{"compound": "beta-Si3N4", "space_group": "P6_3/m, No. 176", "system": "Ag in an interstitial position, charge 0, spin 1/2, about C3h symmetry, nucleus: Si with 4 N at 1.72 to 1.77 Å, 2.71 Å from the atom with the most spin, mean of 3 alike", "method": "DFT-HSE06", "remark": "the isotropic part lacks core polarization", "weakest principal silicon-29 hyperfine coupling [MHz]": 1.85, "²⁹Si principal hyperfine coupling constant (intermediate in magnitude) [MHz]": 4.70, "largest-magnitude principal value of the ²⁹Si hyperfine tensor [MHz]": 5.07}
{"compound": "Hf0.5Zr0.5O2/SiO2/Si(001)", "system": "Zr atom (bonded to 6 O at 1.98 to 2.21 Å; 4.4 Å from the defect's centre; 4.9 Å into the amorphous Hf0.5Zr0.5O2 from the SiO2/Hf0.5Zr0.5O2 interface nearest the channel's upper face) at interstitial H (charge +1; 4.9 Å into the amorphous Hf0.5Zr0.5O2 from the SiO2/Hf0.5Zr0.5O2 interface nearest the channel's upper face) in a stack", "method": "PBEsol ΔSCF on HSE06 geometries", "remark": "atoms' shifts narrowly missed their lab check; one small model of the interface; without the defect, a final state kept from drawing electrons into an empty level; a final state kept from drawing electrons into an empty level", "Zr 3d core-level shift relative to the same atom in the defect-free structure [eV]": 0.01, "initial-state Zr 3d binding energy shift relative to the same atom in the defect-free structure [eV]": 0.03, "core-hole screening contribution to the Zr 3d shift with respect to the same atom in the absence of the defect [eV]": -0.02}
{"compound": "fluorinated monoclinic HfO2(-111), with 18.3 F per nm²", "system": "one impact of a neutral 25 eV Ne atom, incident along the normal, on a line that passes 1.14 Å from F 1.0 Å above the top and 1.30 Å from Hf 0.5 Å below the top, slab at 0 K, at the moment of the greatest force on the projectile", "method": "r2SCAN+rVV10 on r2SCAN geometries", "remark": "not checked against measurements; one trajectory, not a mean", "system potential energy measured from that of the unperturbed target and the free projectile [eV]": 5.50}
{"compound": "α-cristobalite SiO2(101) surface with a single-silanol density of 4.9 nm⁻²", "system": "reaction O-InEt2* + O3 → O-InEt(OOOEt)* (oxidant's insertion; following O-H* + InEt3 → O-InEt2* + C2H6; the grafted In is bonded to one O and one OH of the surface), 1.63 nm² supercell", "method": "r2SCAN+rVV10", "remark": "not checked against measurements; an electron probably moves on adsorption; the surface has already gained unpaired spins", "adsorption energy of the reactant before it reacts (negative values mean binding) [eV]": -1.26}
{"compound": "bare β-Ga2O3(010)", "system": "surface Ga atom (bonded to 3 O, and to C of the adsorbate; 0.1 Å above the adsorbate-free surface's top heavy atom) beside reacted AlMe2Cl (split into CH3AlCl (on Ga and O) and CH3 (on Ga)), coverage 0.73 per nm²", "method": "r2SCAN ΔSCF on r2SCAN+rVV10 geometries", "remark": "its lab check passed, but had no case like this; the surface is metastable, as it has a lower form; other products may be lower", "Ga 2p3/2 core-level shift with respect to the substrate line [eV]": -0.26, "Ga 2p3/2 initial-state shift vs. the substrate line [eV]": -0.16, "final-state contribution to the Ga 2p3/2 core-level shift relative to the substrate peak [eV]": -0.10}
{"compound": "Si(100)-(2×1) fully terminated by H–Si–Si–NH2 dimers, all oriented the same way along the row", "system": "reaction N-H* + Sn(NMe2)4 → N-Sn(NMe2)3* + HNMe2 (first ligand exchange), cell area 1.18 nm²", "method": "transition-state theory on HSE06-D3(BJ)//r2SCAN+rVV10 with a ωB97M-V cluster correction", "remark": "r2SCAN+rVV10 missed its lab check on barriers", "log10(k/s⁻¹) from the adsorbed state at 100 °C": 4.5, "log10(k/s⁻¹) from the adsorbed state at 200 °C": 6.1, "log10(k/s⁻¹) from the adsorbed state at 300 °C": 7.2, "log10(k/s⁻¹) from the adsorbed state at 400 °C": 8.0}
{"compound": "reaction SiCl4* → SiCl3* + Cl* on Si-terminated PtSi(011) (axes b < a < c) precovered with 5.1 Cl per nm²", "system": "supercell area of 1.58 nm²", "method": "harmonic transition-state theory on r2SCAN+rVV10//rev-vdW-DF2", "remark": "the same calculation in rev-vdW-DF2 missed its lab check on clean surfaces' barriers; the barrier may be too high, as the path starts above the reactants' lowest state; the layer rearranges into a higher form than its reference, and a lower one may exist", "log10 of the rate constant of the forward reaction in s⁻¹ at 200 °C": -10.2, "log10 of the rate constant of the forward reaction in s⁻¹ at 300 °C": -6.3, "log10 of the rate constant of the forward reaction in s⁻¹ at 400 °C": -3.6, "base-10 logarithm of the reaction probability per incident gas molecule at 300 °C, if not blocked by the layer": -19.9}
{"compound": "slab of hexagonal wurtzite Zn0.67Mg0.33O(0001) in contact on both sides with the (0001) surface of short-circuited titanium electrodes", "system": "film thickness 8 cation layers, ordered zigzag chains of the minor cation, hcp Ti constrained to the film's in-plane lattice, one domain", "method": "r2SCAN+rVV10", "remark": "the same calculation in HSE06 missed its lab check; an electrode reconstructed; an interface reacted; a band edge is near the Fermi level in r2SCAN+rVV10, so carriers may spill into the film", "E_C − E_F at the interface that the polarisation points away from [eV]": -0.49, "electron barrier height for polarization directed toward the interface [eV]": -0.23, "hole injection barrier at the electrode from which the polarization points away [eV]": 2.63, "p-type SBH (polarization into the interface) [eV]": 2.37}
{"compound": "bare Ru(0001) slab", "system": "Pt atom (bonded to 4 C, and to 3 Ru of the surface) of intact adsorbed Pt(MeCp)Me3, adsorbate coverage of 0.99 per nm²", "method": "PBEsol ΔSCF on r2SCAN+rVV10 geometries", "remark": "its lab check passed, but had no case like this; partly dissociated, with a bond stretched by over 18%; its calibration, in a metal, may not carry over; at best metastable, as a reacted form is lower; less sure for a transition metal in a compound", "Pt 4f7/2 BE (vs. E_F, one-point calibration to experiment) [eV]": 72.11}
{"compound": "ZrSi2", "space_group": "Cmcm", "system": "free-standing 1.73 nm thick (010) film, 11 atomic layers, both faces Si-terminated and cut 2.14 Å above the next Zr layer, 300 K, current along [100]", "method": "PBEsol on rescaled r2SCAN geometries", "remark": "not checked against measurements", "ballistic electrical conductance per unit transverse length [G₀/nm]": 12.0, "ballistic electrical conductance divided by cross-section area [×10¹⁵ S/m²]": 0.539, "Sharvin conductance per unit area relative to the bulk value": 1.58, "conductivity relative to bulk at the same constant relaxation time": 1.26}
{"compound": "transition state of the gas-phase abstraction Rh(EtCp)(chd) + OH → Rh(cyclo[C(CHCH3)CHCHCHCH])(chd) + H2O", "system": "doublet path; chd: 1,3-cyclohexadiene", "method": "ωB97X-D3(BJ)", "magnitude of ν_imag [cm^-1]": 205, "sum of Hirshfeld charges on the atoms of the first reactant [e]": 0.04, "sum of atomic spin populations over the first reactant": 0.24}
{"compound": "3C-SiC", "system": "pair made of a substitutional B impurity at the C site and a substitutional Al impurity at the Si site, ground-state configuration in each charge state", "method": "DFT-r2SCAN", "remark": "not checked against measurements", "P_min (q = -1, E_F at VBM), lowest principal value of the elastic dipole tensor P_ij (P > 0 for expansion) [eV]": 5.9, "intermediate principal value of the elastic dipole tensor (positive = expansive) for charge state -1, Fermi level at the VBM [eV]": 14.9, "highest elastic dipole principal value for the defect with charge -1, Fermi level at the top of the valence band (expansion positive) [eV]": 14.9}
{"compound": "Cu_i near the SiO2/Si3N4 interface", "system": "0.5 Å into the amorphous SiO2 from interface 2, bonded to 2 N + 2 O at charge +2, bonded to 1 N + 1 O + 2 Si at charge -1", "method": "TASK", "remark": "one site in one model; one charge is only metastable; its depth differs with its charge; the same calculation in HSE06 missed its lab check", "+2/+1 CTL referenced to the VBM of amorphous Si3N4 [eV]": -0.69}
{"compound": "zircon-type HfSiO4", "system": "pair made of a substitutional Y impurity at the Hf site and a substitutional Al impurity at the Si site, charge -1, spin 1/2, about Cs symmetry, nucleus: Y with 8 O at 2.17 to 2.40 Å, part of the defect, 2.28 Å from the atom with the most spin", "method": "DFT-HSE06", "net unpaired spin inside the atomic Voronoi polyhedron [electrons]": -0.004, "s-projected spin magnetization within the atom's PAW sphere [electrons]": -0.001, "p-orbital spin population in the atom's PAW sphere [electrons]": -0.004, "integrated d spin density inside the atomic PAW sphere [electrons]": -0.006}
{"compound": "interstitial Ge in amorphous La2O3", "system": "charge q = +4, E_F − E_VBM = E_g/2, mean of the per-cell minimum-energy sites", "method": "HSE06 on r2SCAN geometries", "remark": "not checked against measurements; a learned potential made the glass; the glass settled further in some cells; this method may prefer other sites", "solution energy with a gas-phase Ge atom as reference [eV]": -4.81}
{"compound": "Zr", "space_group": "P6_3/mmc, No. 194", "system": "B in an interstitial position, lowest-energy site, B coordinated by 6 Zr, relative to α-rhombohedral B", "method": "RPBE on rescaled r2SCAN geometries", "remark": "the same calculation in r2SCAN missed its lab check on heats of solution", "E_sol (no ZPE) [eV]": -0.58}
{"compound": "ZrB2", "space_group": "P6/mmm, No. 191", "system": "Pd impurity, rich limits from the elemental reference phases or the onset of spontaneous vacancy formation, neglecting secondary compound phases", "method": "PBEsol on r2SCAN geometries", "remark": "the same calculation in r2SCAN missed its lab check; may not be converged with the cell's size; this route is in doubt", "activation energy for Zr-vacancy-mediated diffusion at equilibrium under Zr-rich conditions, referenced to the most stable site [eV]": 12.81, "activation energy for Zr-vacancy-mediated diffusion at equilibrium under B-rich conditions, referenced to the most stable site [eV]": 6.84}
{"compound": "Ge dangling bond with two Ge and one O back bonds near the Ge(001)/Al2O3 interface", "system": "0.9 Å into the Ge from interface 1, the upper (001) face of Ge against Al2O3, total charge 0, reaction: Ge-H → bare Ge + H in a nearby bond", "method": "HSE06 + transition-state theory with a kT/h prefactor", "remark": "one path at one site in one model; the bonds that change differ from those named; not checked against measurements", "log10 k_f (k_f in s⁻¹, ZPE-corrected) at 125 °C": -12.7, "log10 k_f (k_f in s⁻¹, ZPE-corrected) at 400 °C": -2.0, "log10 of the reverse-reaction rate per second with zero-point vibrational energy correction, 125 °C": -5.7, "log10 of the reverse-reaction rate per second with zero-point vibrational energy correction, 400 °C": 2.1}
{"compound": "adsorbate-free GaAs(110)", "system": "reaction Bi(CH3)3(g) → Bi(CH3)2* + CH3* (dissociative adsorption; Bi(CH3)2 goes to the As atom and CH3 to the Ga atom) at two bonded surface atoms (bare Ga and bare As), 1.35 nm² supercell", "method": "HSE06-D3(BJ)//r2SCAN+rVV10", "remark": "r2SCAN+rVV10 missed its lab check on barriers", "activation barrier relative to the adsorbed state [eV]": 1.28, "E_TS − E(separated reactants) [eV]": 0.10, "barrier for the reverse reaction [eV]": 2.06, "overall energy barrier (largest rise from any state to a later one) [eV]": 1.28}
{"compound": "NbSi2", "space_group": "P6222", "system": "Sb on Si's site, rich limits set by the pure elements or spontaneous vacancies, ignoring other compounds", "method": "RPBE on r2SCAN geometries", "remark": "not checked against measurements", "solution energy of Sb under Nb-rich conditions, relative to bulk Sb [eV]": 0.76, "solution energy of Sb under Si-rich conditions, relative to bulk Sb [eV]": 1.55}
{"compound": "F_O in amorphous In-Ga oxide (In:Ga = 1:5)", "system": "O site, d(Ga–O) = 1.82, 1.85 Å and d(In–O) = 2.13 Å in the defect-free cell", "method": "DD-PBE0", "remark": "a learned potential made the glass; not checked against measurements; one site in one model", "Fermi level, counted upwards from the conduction band minimum, at which the ion takes two electrons and parts into a neutral O vacancy and a distant ion (charge +1) [eV]": -0.26}
{"compound": "reaction Al(CH3)* → Al* + CH3* on Al-terminated Al3Ta(110) precovered with 17.2 Al per nm²", "system": "supercell area of 1.4 nm²", "method": "RPBE//rev-vdW-DF2", "remark": "the surface itself rearranges; the saddle has no imaginary mode on a rigid slab", "E_a,rev (from separately adsorbed products) [eV]": 0.37}
{"compound": "homogeneous gas reaction HfF4 + GeH2 → Hf(GeH2F)F3 (bond insertion)", "method": "collision-limit rate theory on r2SCAN-D4//ωB97X-D3(BJ)", "remark": "the same calculation in ωB97M-V missed its lab check on rates; no saddle was found, and the real rate may be far lower; may be far slower at low pressure; the bond is only partly broken in the product", "upper bound on log10(k_∞/cm³ molecule⁻¹ s⁻¹) at 100 °C": -9.5, "upper bound on log10(k_∞/cm³ molecule⁻¹ s⁻¹) at 200 °C": -9.5, "upper bound on log10(k_∞/cm³ molecule⁻¹ s⁻¹) at 300 °C": -9.4, "upper bound on log10(k_∞/cm³ molecule⁻¹ s⁻¹) at 400 °C": -9.4}
{"compound": "gaseous Ga(SH)3", "system": "name: tris(sulfanyl)gallium", "method": "G0W0@ωB97X-D3(BJ)//ωB97X-D3(BJ)", "remark": "not checked against measurements", "ionisation energy of occupied level 8, counted from the highest, degenerate levels grouped [eV]": 23.0, "ionisation energy of occupied level 9, counted from the highest, degenerate levels grouped [eV]": 27.1}
{"compound": "ordered Hf0.5Zr0.5O2", "space_group": "Pc, No. 7", "system": "substitutional Ta impurity at the Hf site, polar orthorhombic phase, Hf and Zr in alternate (001) planes, charge 0, spin 1/2, about C1 symmetry, nucleus: Zr with 7 O at 2.04 to 2.26 Å, 3.92 Å from the atom with the most spin", "method": "r2SCAN on HSE06 geometries", "remark": "not checked against measurements", "quadrupole interaction constant eQV_zz/h for zirconium-91 [MHz]": 17.2}
{"compound": "alpha-Al2O3", "system": "pair made of a substitutional Y impurity at the Al site and a substitutional La impurity at the Al site, charge +1, spin 1/2, about C1 symmetry, nucleus: Al with 6 O at 1.79 to 2.01 Å, 1.97 Å from the atom with the most spin", "method": "r2SCAN on HSE06 geometries", "remark": "the isotropic part lacks core polarization", "²⁷Al isotropic hyperfine coupling constant [MHz]": -12.5, "²⁷Al anisotropic hyperfine constant b (A∥ = a + 2b) [MHz]": 0.55}
{"compound": "C on O's site near the interface of amorphous SiO2 on β-Ga2O3(-201)", "system": "distance into β-Ga2O3 from interface 1: 3.2 Å", "method": "DFT-HSE06", "remark": "one site in one model; includes a wider rearrangement of the stack; an unsure charge correction; this method missed its lab check", "thermodynamic transition level ε(+4/-2) relative to the β-Ga2O3 VBM [eV]": 2.88}
{"compound": "reaction CoCp(CO)2* → Co(cyclo[CCHCHCHCH])(CO)2* + H* on Co/Si-terminated CoSi(100) precovered with 14.1 Si per nm²", "system": "supercell area of 1.56 nm²", "method": "optB88-vdW//rev-vdW-DF2", "remark": "the same calculation in rev-vdW-DF2 missed its lab check on clean surfaces' barriers; the barrier may be too high, as the path starts above the reactants' lowest state; the surface itself rearranges; it binds differently on the clean surface", "transition-state energy relative to that on the clean surface, both referenced to the gas phase [eV]": 2.04}
{"compound": "wurtzite GaN", "space_group": "P6_3mc, No. 186", "system": "pair made of a substitutional Li impurity at the Ga site and a substitutional As impurity at the N site, charge -2, atom: As with 1 Li at 2.26 Å and 3 Ga at 2.26 Å, part of the defect", "method": "DFT-r2SCAN", "net Bader charge on As in the ground state [e]": -0.91}
{"compound": "the gas-phase ligand exchange Ir(Me-amd)(CO)2 + AlCl3 → IrCl(CO)2 + Al(Me-amd)Cl2", "system": "Me-amd: N,N'-dimethylacetamidinate", "method": "transition-state theory with Eckart tunneling on r2SCAN-D4//ωB97X-D3(BJ)", "remark": "not checked against measurements; in ωB97M-V at 300 °C it's limited by collisions, so only an upper bound; overstated, as the saddle lies below the reactants; the pair may be trapped as a complex", "common logarithm of the high-pressure limiting rate coefficient in cm³ molecule⁻¹ s⁻¹ at 100 °C": -9.7, "common logarithm of the high-pressure limiting rate coefficient in cm³ molecule⁻¹ s⁻¹ at 200 °C": -9.6, "common logarithm of the high-pressure limiting rate coefficient in cm³ molecule⁻¹ s⁻¹ at 300 °C": -9.6, "common logarithm of the high-pressure limiting rate coefficient in cm³ molecule⁻¹ s⁻¹ at 400 °C": -9.6}
{"compound": "AlN", "space_group": "P6_3mc, No. 186", "system": "mode I cleavage on (10-14), wurtzite, cleaved between planes 0.38 Å apart, Al-terminated on both faces", "method": "DFT-r2SCAN", "remark": "may depend on the slab's thickness", "maximum local magnetic moment at large rigid separation [μ_B]": 0.57}
{"compound": "SiGe etching by aqueous OH⁻ plus N(CH3)4⁺ (cluster Ge(OH)3-SiH3, Ge-Si bond broken)", "system": "3 more waters included explicitly, 1 mol dm⁻³ etchant with its components already associated, proceeds associatively", "method": "ωB97M-V/C-PCM//B3LYP-D4", "remark": "this method missed its lab check; ωB97M-V's barriers for Ge and SiGe are far above those from measured etch rates", "activation free energy at 25 °C (largest rise from the reactants or any earlier minimum) [kJ mol⁻¹]": 80.9, "log10 of the reaction rate per bond in 1/s from the Eyring equation at 25 °C with the preassociated etchant complex at 1 M": -1.4}